Computed values

(101) surface of α-cristobalite SiO2 with a single-silanol density of 4.9 nm⁻², O atom (in C9H24N3O3Zr; bonded to H and O) of the adsorbed product of the step O-Zr(NEtMe)3* + O3 → O-Zr(NEtMe)2(NMeCHMe-OOOH)* (earlier: Zr(NEtMe)4 binds at O-H and loses NEtMe as HNEtMe), surface coverage 0.61 nm⁻² by PBEsol ΔSCF on r2SCAN+rVV10 geometries (remark: its lab check passed, but had no case like this; the product may have lower forms; less sure, as electrons probably drifted into a level that the hole pulls down) -> O 1s core ionization energy (relative to the vacuum level of the surface with no adsorbate, calibrated using one experimental peak) 539.44 eV, O 1s relative binding energy (substrate line set to zero) 1.50 eV
gaseous CoCp(CO)(NCMe), name: (acetonitrile)(carbonyl)(cyclopentadienyl)cobalt by binary-encounter-Bethe (BEB) theory on Hartree-Fock orbitals with an ωB97M-V threshold (remark: not checked against measurements; its ionization threshold is unsure; a ground state's spin is unsure) -> total ionisation cross section σ_ion for 50 eV electrons 20.9 Å², total ionisation cross section σ_ion for 70 eV electrons 22.8 Å², total ionisation cross section σ_ion for 100 eV electrons 22.8 Å², total ionisation cross section σ_ion for 200 eV electrons 19.1 Å², total ionisation cross section σ_ion for 500 eV electrons 11.9 Å², total ionisation cross section σ_ion for 1000 eV electrons 7.36 Å²